According to AM05, Si13C [Imm2] has a bulk modulus of 95 GPa.
According to MACE-MPA-0 (machine-learned potential), MgK2GeSe4 [I-42m] has a bulk modulus of 20 GPa.
At the PBEsol level, InSnAgSe3 [Cmcm] shows a bulk modulus of 38 GPa.
According to PET-MAD-S 1.6 (machine-learned potential), MoTa3As3P [Cm] has a bulk modulus of 167 GPa.